Simulation summary

When the LaYNiCu(110) surface in F-43m (9.8 Å thick layer) is calculated with r2SCAN, the electronic DOS in a window of about ±0.2 eV centered on the Fermi energy is 0.802 states/eV per atom.

When a neutral N interstitial (N_{i}) in BaPd2Bi3 in R-3m (24-atom cell, chemical potentials of the pure elements) is calculated with HSE06 (remark: doubtful: it includes the strain energy of another functional's geometry), the formation energy is 3.9 eV.